Calculated properties

rhombohedral YbNbB₂O₆ [R3̄] | DFT (r2SCAN) | resistivity times mean free path along worst axis 84.6 ×10⁻¹⁶ Ω m² | spin polarisation of current 100 %
olivine-type ZnTm₂S₄ | DFT (r2SCAN) | mean Bader basin volume (Tm) 14.5 Å³ | mean Bader basin volume (Zn) 13.3 Å³ | mean Bader basin volume (S) 29.7 Å³
hexagonal Rh₆ScSb₄ [P6̄m2] | DFT (r2SCAN) | mean Bader basin volume (Sc) 12.6 Å³ | mean Bader basin volume (Rh) 18.0 Å³ | mean Bader basin volume (Sb) 18.7 Å³
orthorhombic BaLi₂AsH [Cmcm] | DFT (r2SCAN) | nearest neighbours (Li–H) 2.02 Å | nearest neighbours (Li–As) 2.64 Å | nearest neighbours (Ba–H) 2.96 Å
hexagonal RuY₃Sr [P6₃/mmc] | DFT (r2SCAN) | states at the Fermi level per eV per atom of its element (Sr 4d) 0.61 | states at the Fermi level per eV per atom of its element (Y 4d) 0.65 | states at the Fermi level per eV per atom of its element (Ru 4d) 0.18
Mg4Zn2Ga [R-3m] | DFT (r2SCAN) | theoretical band gap 0.00 eV
KMn2Cr3Te8 [C2/m] | r2SCAN+rVV10 | plasma frequency 1.95 eV | rms Fermi velocity 3.21 ×10⁵ m/s | resistivity times mean free path 44.6 ×10⁻¹⁶ Ω m² | lowest plasma frequency 1.35 eV | highest plasma frequency 2.56 eV | resistivity times mean free path along best axis 27.1 ×10⁻¹⁶ Ω m²
monoclinic CdN₂H₆F₂ [C2/m] | r2SCAN+SOC | valence spin splitting 0.00 meV | valence spin splitting coefficient α 0.00 eV Å | conduction spin splitting 0.00 meV | conduction spin splitting coefficient α 0.00 eV Å
orthorhombic BiY₄S₂ [Cmcm] | r2SCAN+rVV10 | resistivity times mean free path along worst axis 59.6 ×10⁻¹⁶ Ω m²
Pd2AgAs [Cmcm] | DFT (r2SCAN) | field gradient Vzz (Ag) 3.25 ×10²¹ V/m² | field gradient's asymmetry (Ag) 0.11 | field gradient Vzz (As) -6.80 ×10²¹ V/m² | field gradient's asymmetry (As) 0.22 | quadrupole coupling size (As) 51.1 MHz | highest NQR line (As) 25.8 MHz
monoclinic Pu₂Cl₃F [C2/m] | r2SCAN+U | states at the Fermi level 0.73 per eV per atom
TaFe4Cu [F-43m] | DFT (r2SCAN) | states at the Fermi level 1.17 per eV per atom
monoclinic PuCuBr₆ [C2/m] | r2SCAN+rVV10 shifted to the HSE06 gap | refractive index at long wavelengths 2.22 | electronic permittivity 4.91 | refractive index at 589 nm 2.75 | birefringence at long wavelengths 0.178 | birefringence at 589 nm 0.764 | onset of direct absorption at 1 per μm 2.07 eV
monoclinic C₂H₇FeO₈P [P2₁/c] | r2SCAN+U+rVV10 | elastic constant (C44) 27.3 GPa | elastic constant (C55) 25.7 GPa | elastic constant (C66) 19.4 GPa | elastic constant (C15) 6.6 GPa | elastic constant (C25) 8.3 GPa | elastic constant (C35) 20.0 GPa
cubic BiZnTi₆ [Pm3̄] | DFT (r2SCAN) | formation energy -0.12 eV/atom
monoclinic Pt₂Ba₃Sb₄ [C2/m] | r2SCAN+rVV10 | interband ε2 (0.5 eV) 14 | interband ε2 (0.75 eV) 7.3 | interband ε2 (1 eV) 9.8 | interband ε2 (1.25 eV) 19 | interband ε2 (1.5 eV) 20 | interband ε2 (2 eV) 14
orthorhombic Ag₂La [Imma] | DFT (r2SCAN) | elastic constant (C11) 101 GPa | elastic constant (C12) 46.5 GPa | elastic constant (C13) 74.8 GPa | elastic constant (C22) 65.4 GPa | elastic constant (C23) 42.6 GPa | elastic constant (C33) 92.0 GPa
tetragonal RhBa₃O₅ [P4/mbm] | DFT (r2SCAN) | hole mass (in the ab plane) 1.0 m_e | hole mass (along c) 32 m_e
monoclinic Sn₅GaNi₃ [C2/m] | DFT (r2SCAN) | field gradient Vzz (Ga) -14.6 ×10²¹ V/m² | field gradient's asymmetry (Ga) 0.88 | quadrupole coupling size (Ga) 60.5 MHz | highest NQR line (Ga) 34.0 MHz
Zn3Al5 [P4/mmm] | DFT (r2SCAN) | electrons per atom (filled shells, Zn 3d) 10 | band centre from the Fermi level (filled shells, Zn 3d) -7.98 eV | electrons per atom (filled shells, Al 3p) 2.2 | band centre from the Fermi level (filled shells, Al 3p) -4.57 eV
rhombohedral Pd₂Ca₃ [R3̄] | DFT (r2SCAN) | width of hyperbolic range 0.00 eV | mean interband ε2 from 800 to 2500 nm 36
monoclinic Sn₂Ba₈Sb [C2/m] | DFT (r2SCAN) | nearest neighbours (Ba–Sb) 3.49 Å | nearest neighbours (Ba–Sn) 3.57 Å
Sr2CuAu3Ga4 [P-4m2] | DFT (r2SCAN) | states at the Fermi level per eV per atom of its element (Sr 4d) 0.52 | states at the Fermi level per eV per atom of its element (Cu 3d) 0.12 | states at the Fermi level per eV per atom of its element (Au 5d) 0.10 | states at the Fermi level per eV per atom of its element (Ga 4s) 0.053 | states at the Fermi level per eV per atom of its element (Ga 4p) 0.55
La2CoGe3 [P6/mmm] | DFT (r2SCAN) | elastic constant (C11) 185 GPa | elastic constant (C12) 51.1 GPa | elastic constant (C13) 38.0 GPa | elastic constant (C33) 132 GPa | elastic constant (C44) 54.6 GPa